atomic Cl adsorbed on bare TiN(111), ending in Ti, coverage 1.08 per nm²
functional: vdW-DF2
shortest bond from adsorbate Cl to surface Ti: 2.57 Å

HfCl4 adsorbed on hydroxylated anatase TiO2(001), with 4.7 terminal OH per nm², coverage 0.78 per nm², intact
functional: r²SCAN+rVV10
remark: the real surface's reconstruction is left out
shortest bond from adsorbate Cl to surface Ti: 2.54 Å
shortest bond from adsorbate Hf to surface O: 2.08 Å
largest change in Hf-Cl bond length on adsorption: 0.218 Å